DFT results

Cs2Ag2CrTe4 in C2/m, No. 12 / DFT-r2SCAN / average nearest-neighbor distance around Ag (CN = 6): 2.839 Å
In4AgAu3As8 in P-1, No. 2 / DFT-PBEsol / average nearest-neighbor distance around Ag (CN = 6): 2.752 Å
NaAg2Tl3S6 in C2/m, No. 12 / DFT-PBEsol / average nearest-neighbor distance around Ag (CN = 6): 2.686 Å / average nearest-neighbor distance around Na (CN = 6): 2.801 Å